Computed values

TaW$_{3}$S$_{2}$Se$_{6}$ (#6), Se$_\text{W}^{0}$ (site 2 of 3), 24-atom cell, from the pure elements
functional: r²SCAN+rVV10
defect formation energy: 3.89 eV

M-YTaO$_{4}$, Cu$_\text{Ta}$, 25% Cu
functional: r2SCAN
remark: doubtful: the cells may differ in a second way, such as a distortion that only some of them made, so their differences needn't come from the stated change
calculated gap between filled and empty levels: 0.729 eV

Y$_{2}$CoPdC (#123), Zn$_\text{Pd}$, 1 in 6
functional: r2SCAN
substitution energy: 0.82 eV

NaScP$_{2}$S$_{6}$ (#43), Zr$_\text{Sc}$, 1 in 4
functional: PBEsol
net spin moment of the cell: 1 μB
largest spin moment on one atom: 0.402 μB

Pt3Cu (Cmmm), neutral Pt vacancy (next to 4 Cu and 8 Pt), 32-atom cell, Pt-rich
functional: PET-MAD-S 1.6 (machine-learned potential)
defect formation energy: 1.31 eV

Na$_{2}$Cu$_{2}$CrTe$_{4}$ (#12)
functional: MACE-MPA-0 (machine-learned potential)
energy of formation: -0.41 eV/atom

MnBr$_{2}$ (#186), two-dimensional crystal, 2 layers
functional: r²SCAN+rVV10
cleavage energy: 0.21 J/m2

Nb$_{10}$Mo (#12), O$_\text{i}^{0}$, 33-atom cell
functional: PBEsol
density of states within about 0.4 eV of the Fermi level: 1.073 states/eV per atom

Pd$_{3}$Sb$_{2}$ (#72), (0 1 0) slab, 16.3 Å film
functional: PBEsol
work function: 4.57 eV

PtAg15 (P-6m2), neutral Ag vacancy (site 2 of 5), 32-atom cell, Pt-rich
functional: PBEsol
defect formation energy: 0.81 eV

KInH (R-3m)
functional: PBEsol
bulk modulus: 20 GPa

cubic CaGeO$_{3}$ perovskite (#221)
functional: HISS
calculated band gap: 4.12 eV

TiCoNiZn (F-43m), (110) surface, 10.2 Å film
functional: r2SCAN
density of states within about 0.2 eV of the Fermi level: 0.655 states/eV per atom

YScTa$_{2}$O$_{8}$ (#3), H$_\text{i}^{0}$, 24-atom cell
functional: r2SCAN
net spin moment of the cell: 1 μB
largest spin moment on one atom: 0.329 μB

V5Ru2 (C2/m), (100) surface, 13.9 Å film
functional: PBEsol
density of states within about 0.2 eV of the Fermi level: 0.929 states/eV per atom

Hf$_{2}$Zr$_{2}$S$_{5}$Te$_{3}$ (#6), two-dimensional crystal, 3 layers
functional: r²SCAN+D3(BJ)-ATM
cleavage energy: 0.26 J/m2